Sn3Ge7Si2 (Cm), -2% biaxial strain in the (010) plane; GFN1-xTB (tight binding); volume per atom: 25.2 A^3/atom
tetragonal TaTiNi2 (P4/mmm, #123); TM; near-Fermi-level density of states (DOS, window half-width ≈ 0.2 eV): 1.366 states/eV per atom; mean Fermi velocity ⟨v_F⟩: 2.943 10⁵ m/s